{"formula": "NaBiS2", "sg": "R-3m, no. 166", "case": "-1.5% biaxial strain parallel to (0001), zero out-of-plane strain", "xc": "PBE+D3(BJ)", "strain energy [meV per atom]": 4.326, "average of the two in-plane principal stresses (tension taken as positive) [GPa]": -1.966}
{"formula": "AgSb3", "sg": "Pm-3m, no. 221", "xc": "PET-MAD-S 1.6 (machine-learned potential)", "formation energy per atom [eV per atom]": 0.4}